Calculations on Sc2O3 [Pna2_1] with GGA-PBE (remark: doubtful: it includes the strain energy of another functional's geometry) yield a formation energy per atom of -3.57 eV per atom. When Sc2O3 (cubic, Ia-3) is measured, the formation enthalpy is -1908.3 kJ/mol (298 K). With LAK, we obtain for ZrTaN2 [P-3m1] (remark: doubtful: it includes the strain energy of another functional's geometry) a formation energy per atom of -1.13 eV per atom. With DFT-LDA, we obtain for Sr2VPtO6 [P4/mmm] (remark: doubtful: it includes the strain energy of another functional's geometry) a formation energy per atom of -2.42 eV per atom. With rev-vdW-DF2, we obtain for AlB4N4As [Cm] a formation energy per atom of -0.61 eV per atom. Calculations on Ta2NbN3 [P-62m] with revPBE yield a formation energy per atom of -1.23 eV per atom. Calculations on La2PbTiO6 [R-3] with r2SCAN+rVV10 yield a formation energy per atom of -3.09 eV per atom. With MACE-MPA-0+D3(BJ) (machine-learned potential), we obtain for Y2InN3 [C2/c] a formation energy per atom of -1.21 eV per atom. Calculations on CrTiHfN3 [I4mm] with GGA-PBEsol yield a formation energy per atom of -1.49 eV per atom. With GGA-PBEsol, we obtain for NbSe2F [Amm2] a formation energy per atom of -1.10 eV per atom. Calculations on MnFe4 [R-3m] with DFT-LDA (remark: doubtful: it includes the strain energy of another functional's geometry) yield a formation energy per atom of -0.02 eV per atom. Calculations on HfNbTiN3 [Imm2] with r²SCAN (remark: doubtful: it includes the strain energy of another functional's geometry) yield a formation energy per atom of -1.67 eV per atom. With DFT-LDA, we obtain for ZrCo3B2 [P6/mmm] (remark: doubtful: it includes the strain energy of another functional's geometry) a formation energy per atom of -0.66 eV per atom. Calculations on YScAlN3 [Pm] with GGA-PBEsol (remark: doubtful: it includes the strain energy of another functional's geometry) yield a formation energy per atom of -1.57 eV per atom. With GGA-PBEsol, we obtain for InGa2AlO6 [Cm] a formation energy per atom of -2.04 eV per atom. Calculations on CTiO4 [Pmn2_1] with revPBE (remark: doubtful: it includes the strain energy of another functional's geometry) yield a formation energy per atom of -1.35 eV per atom. With LAK, we obtain for ordered Ga0.5Al0.5Sb [F-43m] (remark: doubtful: it includes the strain energy of another functional's geometry) a formation energy per atom of -0.23 eV per atom. Calculations on ScInGaN3 [P-3m1] with GGA-PBEsol (remark: doubtful: it includes the strain energy of another functional's geometry) yield a formation energy per atom of -0.68 eV per atom. Calculations on ZrSi [Cmmm] with GGA-PBEsol yield a formation energy per atom of -0.64 eV per atom. Experiment gives ZrSi (phase not stated) a formation enthalpy of -35.4 kcal/mol (298 K). With PBE+U, we obtain for orthorhombic perovskite CsEuBr3 a formation energy per atom of -2.33 eV per atom. With PBE+D4, we obtain for In6PAs3Sb2 [P3m1] (remark: doubtful: it includes the strain energy of another functional's geometry) a formation energy per atom of -0.10 eV per atom. Calculations on a sheet of AsNbS4 with GGA-PBE yield a formation energy per atom of -0.41 eV per atom. With r²SCAN, we obtain for CuPbP2 [I-42d] (remark: doubtful: it includes the strain energy of another functional's geometry) a formation energy per atom of 0.11 eV per atom. Calculations on moissanite-6H (SiC) (starting from P63mc structure 2) with GGA-PBEsol yield a formation energy per atom of -0.27 eV per atom. As measured, it has a formation enthalpy of -65.2 kJ/mol (6H, 298 K). With GGA-PBE, we obtain for FeIrPt2 [Fm-3m] a formation energy per atom of 0.17 eV per atom. With vdW-DF-cx, we obtain for Pd6Si2Ge [P-6] (remark: doubtful: it includes the strain energy of another functional's geometry) a formation energy per atom of -0.65 eV per atom. With GGA-PBEsol, we obtain for ordered Zr0.125Ti0.875N [P2/m] a formation energy per atom of -1.93 eV per atom. With r2SCAN+rVV10, we obtain for MnZrO2Br2 [Pmm2] (remark: doubtful: it includes the strain energy of another functional's geometry) a formation energy per atom of -2.48 eV per atom. With GGA-PBEsol, we obtain for TiWNS [P-6m2] a formation energy per atom of -0.88 eV per atom. Calculations on ScGaAl2N4 [Pm] with GGA-PBE (remark: doubtful: it includes the strain energy of another functional's geometry) yield a formation energy per atom of -1.17 eV per atom. Calculations on HfTa2Nb2C5 [P-1] (P-1 site ordering) with AM05 (remark: doubtful: it includes the strain energy of another functional's geometry) yield a formation energy per atom of -0.76 eV per atom. With PET-OMAD-S (machine-learned potential), we obtain for Sc6CdB2Sb [P4/mmm] a formation energy per atom of -0.47 eV per atom. Calculations on ordered Cd0.5Zn0.5Te [R3m] with GGA-PBE (remark: doubtful: it includes the strain energy of another functional's geometry) yield a formation energy per atom of -0.42 eV per atom.